DFT results

The (100) surface of K2HgO2 [I4/mmm] (5.8 Å film) was studied in HSE06@PBE, where its calculated minimum direct band gap equals 1.916 eV.

Within r²SCAN, a (100) slab of D022 vanadium trialuminide (7.5 Å film) (remark: doubtful) is found to have a vacuum work function of 4.6 eV.